We ran rev-vdW-DF2 on PhEt adsorbed on Mo(111) (PhEt: ethylbenzene) (remark: this method missed its lab check on binding energies) and found that its harmonic Gibbs free energy of adsorption at 10 Pa and 200 °C is -0.74 eV, its harmonic Gibbs free energy of adsorption at 10 Pa and 300 °C is -0.45 eV and its harmonic Gibbs free energy of adsorption at 10 Pa and 400 °C is -0.16 eV.
When the acetylacetonate species AlH₂(acac) adsorbed on the (0001) face of ruthenium (acac: acetylacetonate) is calculated with rev-vdW-DF2 (remark: this method missed its lab check on binding energies), the harmonic Gibbs free energy of adsorption at 10 Pa and 200 °C is -2.05 eV, the harmonic Gibbs free energy of adsorption at 10 Pa and 300 °C is -1.76 eV and the harmonic Gibbs free energy of adsorption at 10 Pa and 400 °C is -1.48 eV.